Calculations on Ru2CuAl3 in Cmmm with r²SCAN yield a volume of 13.1 Å³/atom. With r²SCAN, we obtain for Cs3OsH7 in Fmm2, no. 42 a volume of 17.8 Å³/atom.